Calculated properties

When the (100) surface of Mg2La2Sb2N (I4/mmm) (9.1 Å film) is calculated with hybrid DFT (HSE06), the computed E$_{gap}$ is 0.17 eV.
We ran hybrid DFT (HSE06) on a (1 1 0)-oriented surface of tetragonal AlPd$_{2}$SbZr$_{2}$ (I$\bar{4}$2d) (6.6 Å film) (remark: doubtful: it includes the strain energy of another functional's geometry) and found that its specific surface energy is 1.83 J m-2.
When a (0 0 1)-oriented surface of monoclinic Ge$_{2}$InKO$_{6}$ (C2/c) (5.4 Å film) is calculated with DFT (LDA), the computed direct band gap is 0.779 eV.
We ran DFT-PBEsol on the (10-10) surface of Mg3Pd2Ag3 (P-62m) (18.8 Å film) and found that its DOS near E$_{F}$ (about ±0.2 eV) is 0.324 states/eV per atom.
When Cl on the Se site (Cl$_{\mathrm{Se}}$) in tetragonal HgPd$_{5}$Se (P4/mmm) (1 in 4) is calculated with hybrid DFT (HSE06), the DOS near E$_{F}$ (about ±0.4 eV) is 0.265 states/eV per atom.
We ran vdW-DF2 on orthorhombic Pb$_{5}$RuSn$_{3}$ (Amm2) and found that its DOS near E$_{F}$ (about ±0.4 eV) is 0.723 states/eV per atom.
We ran DFT (r2SCAN) on Sb on the Si site (Sb$_{\mathrm{Si}}$) in trigonal Al$_{3}$MnSc$_{3}$Si$_{2}$ (P31m) (1 in 6) (remark: not the ground state; doubtful: the cells may differ in a second way, such as a distortion that only some of them made, so their differences needn't come from the stated change) and found that its energy of substitution is 0.47 eV.
When a (0 0 1)-oriented surface of orthorhombic BaSe$_{3}$ (Cmcm) (8.8 Å film) is calculated with DFT (LDA) (remark: doubtful: it includes the strain energy of another functional's geometry), the specific surface energy is 0.32 J m-2.
When rhombohedral Cd$_{3}$Se$_{4}$Te$_{4}$Zn$_{5}$ (R3m) is calculated with DFT-PBEsol, the elastic stiffness constant C$_{33}$ is 94.21 GPa, the elastic stiffness constant C$_{44}$ is 17.12 GPa and the Voigt-Reuss-Hill Poisson ratio ν$_{VRH}$ is 0.330.
When tetragonal AuK$_{3}$O$_{2}$Rb$_{2}$Te (P$\bar{4}$m2) is calculated with hybrid DFT (HSE06), the computed E$_{gap}$ is 2.41 eV.
When Al on the Sn site (Al$_{\mathrm{Sn}}$) in cubic O$_{4}$SnW (P2$_{1}$3) (1 in 4) is calculated with DFT (r2SCAN), the net magnetic moment of the simulation cell (spin only) is 1 μB and the maximum site-projected spin moment is 0.228 μB.
We ran DFT-PBEsol on Y<sub>2</sub>SnC (#166) and found that its Θ$_{D}$ (elastic) is 348.4 K.
We ran r²SCAN-L on Cl substituting for Te (8-fold site) in Y7Au2Te2 (Imm2) (1 in 6) and found that its DOS near E$_{F}$ (about ±0.4 eV) is 0.936 states/eV per atom.
When monoclinic Ag$_{2}$InSSe$_{2}$ (Cc) is calculated with DFT (r2SCAN), the computed E$_{gap}$ is 0.00 eV.
When orthorhombic Pd$_{2}$Sn (Pnma) is calculated with PET-OMat-S (machine-learned potential), the atomic volume is 17.3 A^3/atom.
When Fe on the Ni site (Fe$_{\mathrm{Ni}}$) in monoclinic MgNiSi$_{3}$ (C2/m) (1 in 10) is calculated with DFT (LDA), the DOS near E$_{F}$ (about ±0.4 eV) is 0.278 states/eV per atom.
When Ag substituting for Mg in Mg2VO4 (Fd-3m) (1 in 8) is calculated with HISS, the net magnetic moment of the simulation cell (spin only) is 3 μB and the maximum site-projected spin moment is 0.800 μB.
We ran DFT (r2SCAN) on a (10$\bar{1}$0)-oriented surface of hexagonal IrLa (P6$_{3}$/mmc) (7.7 Å film) and found that its mean nearest-neighbour distance is 2.816 Å, its z$_{max}$ − z$_{min}$ of the slab's atomic positions is 5.986 Å and its minimum nearest-neighbour distance is 2.713 Å.
When Cl substituting for S in WC-type HfS (P-6m2) (1 in 18) is calculated with DFT (r2SCAN), the lattice parameter a is 3.392 Å, the c is 3.438 Å, the average of the 6 shortest interatomic distances from the doping site is 2.646 Å and the volume change per atom is 0.060 %.
When a (1 0 0)-oriented surface of tetragonal Al$_{2}$GaN$_{3}$ (I$\bar{4}$m2) (9.4 Å film) is calculated with DFT (r2SCAN), the valence band maximum below the vacuum level is 5.85 eV.
When tetragonal Ni$_{4}$Pd$_{3}$Pt (I4/mmm) is calculated with AM05, the DOS near E$_{F}$ (about ±0.2 eV) is 1.665 states/eV per atom, the spin polarization near E$_{F}$ is -71.12 % and the maximum site-projected spin moment is 0.770 μB.
When orthorhombic Ag$_{2}$Ba (Cmmm) is calculated with DFT-PBEsol, the lattice parameter a is 4.788 Å, the unit-cell edge length b is 8.300 Å and the c is 4.278 Å.
When Sn4SiCGe4 (P1) is calculated with WC, the computed E$_{gap}$ is 0.00 eV.
We ran HISS on a sheet of VTe2H (R3m) (3 layers) and found that its average electron effective mass is 0.48 m0.
When monoclinic AgCo$_{5}$Cu$_{2}$Ni$_{4}$ (Cm) is calculated with EAM (force field), the bulk elastic modulus is 143 GPa.
We ran DFT (r2SCAN) on a neutral Be vacancy defect (Vac$_{\mathrm{Be}}$) (11-fold site) in tetragonal BBe$_{4}$ (P4/nmm) (40-atom cell) and found that its avg. 1NN radial relaxation around the defect (+ outward, − inward) is -0.040 Å and its largest displacement of a host atom is 0.191 Å.
We ran DFT (r2SCAN) on rhombohedral BiKTe$_{2}$ (R$\bar{3}$m) and found that its heat of formation is -0.73 eV per atom.
When a neutral Zn vacancy defect (Vac$_{\mathrm{Zn}}$) (next to 8 Hf, 2 Mn and 4 Zn) in orthorhombic Hf$_{6}$MnZn$_{5}$ (Immm) (24-atom cell, from the pure elements) is calculated with PET-OMat-S (machine-learned potential), the defect formation energy is 1.52 eV.
When monoclinic GeN$_{2}$OTi (Cc) is calculated with AM05, the hole effective mass m$_{h}$* harmonically averaged over directions is 1.769 m0.
We ran PET-MAD-S 1.6 (machine-learned potential) on TiNbCN (P-6m2) and found that its bulk elastic modulus is 210 GPa.
When a (1 0 0)-oriented surface of tetragonal Cs$_{2}$F$_{5}$MoO (I4mm) (12.9 Å film) is calculated with hybrid DFT (HSE06), the specific surface energy is 0.11 J m-2.
When neutral La on the Mn site (La$_{\mathrm{Mn}}$) in rhombohedral Ir$_{3}$La$_{2}$Mn (R$\bar{3}$m) (24-atom cell) is calculated with hybrid DFT (HSE06), the DOS near E$_{F}$ (about ±0.4 eV) is 0.462 states/eV per atom, the spin polarization near E$_{F}$ is 4.47 %, the net magnetic moment of the simulation cell (spin only) is 11.81 μB and the maximum site-projected spin moment is 4.038 μB.